Computed values

The (10-10) surface of Ca2 In6 Mg1 in P-3m1 (film thickness 11.1 Å) was studied in rev-vdW-DF2 (remark: doubtful), where its electronic density of states near the Fermi level (within about 0.2 eV) equals 0.405 states/eV per atom. The (010) surface of Ga in Cmcm (film thickness 4.0 Å) was studied in r2SCAN meta-GGA (remark: doubtful), where its electronic density of states near the Fermi level (within about 0.2 eV) equals 0.623 states/eV per atom. A (010)-oriented film of O2 Pb1 (about 15 Å thick, with selenium in place of the outermost oxygen) was studied in BEEF-vdW, where its electronic density of states near the Fermi level (within about 0.2 eV) equals 0.137 states/eV per atom. The (11-20) surface of Y3PtZn2 in P-3m1 (9.8 Å film) was studied in DFT (PBEsol), where its electronic density of states near the Fermi level (within about 0.2 eV) equals 0.695 states/eV per atom. The (100) surface of Nb1 Si4 Ti1 in C2/m (film thickness 20.4 Å) was studied in DFT-LDA, where its electronic density of states near the Fermi level (within about 0.2 eV) equals 0.533 states/eV per atom. The (11-20) surface of La3N2S in P-3m1 (5.7 Å film) was studied in vdW-DF3-opt1, where its electronic density of states near the Fermi level (within about 0.2 eV) equals 0.553 states/eV per atom. The (110) surface of YPdNiIn in F-43m (9.3 Å film) was studied in r2SCAN meta-GGA, where its electronic density of states near the Fermi level (within about 0.2 eV) equals 0.585 states/eV per atom. Within HSE06 hybrid DFT, the (110) surface of Ir1 Pt1 Rh2 in P4/mmm (film thickness 5.7 Å) is found to have an electronic density of states near the Fermi level (within about 0.2 eV) of 0.802 states/eV per atom. Within DFT (PBEsol), a (001)-oriented film of Al2 Ca1 Ga1 (film thickness ~11 Å, plane indexed on the ordered lattice, Sn replacing the outermost Al atoms) (remark: doubtful) is found to have an electronic density of states near the Fermi level (within about 0.2 eV) of 0.387 states/eV per atom. Within r2SCAN meta-GGA, the (11-20) surface of N1 V2 Zn1 in R-3m (film thickness 8.6 Å) is found to have an electronic density of states near the Fermi level (within about 0.2 eV) of 0.663 states/eV per atom. A (10-10) film of Y3PTe2 (about 11 Å thick (on the ordered crystal's own axes), with S for the outermost Te) was studied in r2SCAN meta-GGA, where its electronic density of states near the Fermi level (within about 0.2 eV) equals 0.497 states/eV per atom. A (100)-oriented film of Ag1 Fe2 Pd8 (film thickness ~13 Å, plane indexed on the ordered lattice, Ru replacing the outermost Fe atoms) was studied in r2SCAN meta-GGA, where its electronic density of states near the Fermi level (within about 0.2 eV) equals 0.697 states/eV per atom, its spin polarization near EF equals -38.57 % and its maximum local spin moment equals 3.549 μ_B. The (110) surface of Ag1 Au1 Pd1 Sn1 in F-43m (film thickness 9.2 Å) was studied in r²SCAN+rVV10 (remark: doubtful), where its electronic density of states near the Fermi level (within about 0.2 eV) equals 0.307 states/eV per atom. A (001)-oriented film of Mg1 Sr1 Zn1 (film thickness ~8 Å, plane indexed on the ordered lattice, Ba replacing the outermost Sr atoms) was studied in r2SCAN meta-GGA, where its electronic density of states near the Fermi level (within about 0.2 eV) equals 0.873 states/eV per atom. Ag3Al in C2/c was studied in DFT-LDA, where its electronic density of states near the Fermi level (within about 0.2 eV) equals 0.271 states/eV per atom. The (0001) surface of TaRh3 in P63/mmc (6.6 Å film) was studied in DFT (PBEsol), where its electronic density of states near the Fermi level (within about 0.2 eV) equals 1.097 states/eV per atom.